## orthorhombic Ti₃Ta₂NbGeSi₂ (Amm2)
PET-MAD-S 1.6 (machine-learned potential) results
K_0: 163 GPa